compound  symmetry  case  functional  remark  result
Ta5W3 intermetallic  Im-3m  -  BLYP  -  density of states N(E) averaged over approximately E_F ± 0.4 eV 1.000 states/eV per atom
CaPt4Au8 intermetallic  C2/m  -  PBEsol  -  density of states N(E) averaged over approximately E_F ± 0.4 eV 0.470 states/eV per atom
1T-HfTe2  P-3m1  Mg substituting for Hf, 11.1% Mg  r²SCAN+rVV10  -  density of states N(E) averaged over approximately E_F ± 0.4 eV 0.278 states/eV per atom
Be17Ta2 intermetallic  R-3m  neutral tantalum vacancy defect (Vac_{Ta}), 38-atom host supercell  TM  -  density of states N(E) averaged over approximately E_F ± 0.4 eV 0.180 states/eV per atom
Ca2Pt2Ga intermetallic  P-1  -  AM05  -  density of states N(E) averaged over approximately E_F ± 0.4 eV 0.353 states/eV per atom
ordered AlAs0.5Sb0.5  Cm  -  PBEsol  -  density of states N(E) averaged over approximately E_F ± 0.4 eV 0.324 states/eV per atom
Mo2ReSnS8  Cm  V substituting for Mo, 1 in 4  HSE06  -  density of states N(E) averaged over approximately E_F ± 0.4 eV 0.138 states/eV per atom
PtCuAl6 intermetallic  Pmmm  silicon at the aluminum position (Si_{Al}) (site 1 of 3), substitution level 1/24  r²SCAN+D3(BJ)+SOC  -  density of states N(E) averaged over approximately E_F ± 0.4 eV 0.316 states/eV per atom
W3Si4  I4/mmm  Zn substituting for Si (10-fold site), 12.5% Zn  rev-vdW-DF2  -  density of states N(E) averaged over approximately E_F ± 0.4 eV 0.295 states/eV per atom
Sc3TiN4  Cmmm  O substituting for N (next to 5 Sc and 1 Ti), 1 in 16  AM05  -  density of states N(E) averaged over approximately E_F ± 0.4 eV 0.215 states/eV per atom
ZrNi4Cu intermetallic  F-43m  -  r2SCAN  -  density of states N(E) averaged over approximately E_F ± 0.4 eV 0.656 states/eV per atom
MgSc6In intermetallic  P4/mmm  -  PBEsol  -  density of states N(E) averaged over approximately E_F ± 0.4 eV 1.492 states/eV per atom
ordered Sn0.125Ge0.75Si0.125  Cm  -  rMS-RPBEl  -  density of states N(E) averaged over approximately E_F ± 0.4 eV 0.040 states/eV per atom
Co2NiCuAl4 intermetallic  Pmm2  rhodium at the cobalt position (Rh_{Co}) (site 1 of 2), substitution level 1/8  SG4  -  density of states N(E) averaged over approximately E_F ± 0.4 eV 0.411 states/eV per atom
Hf2Co6B  P4/mmm  neutral Hf-on-Co antisite (13-fold site), 36-atom cell  HISS  -  density of states N(E) averaged over approximately E_F ± 0.4 eV 0.215 states/eV per atom; spin polarization near E_F 54.81 %; net spin magnetisation per cell 23 Bohr magnetons; largest local magnetic moment (spin contribution) 2.148 Bohr magnetons
zirconium tantalum aluminum carbide (ZrTa3Al2C2)  P3m1  neutral tantalum on the aluminum site (Ta_{Al}) (next to 6 Al and 6 Ta), 32-atom host supercell  r2SCAN  doubtful: the average over energy may be far from the value at the Fermi level itself, and can even change the other way  density of states N(E) averaged over approximately E_F ± 0.4 eV 0.331 states/eV per atom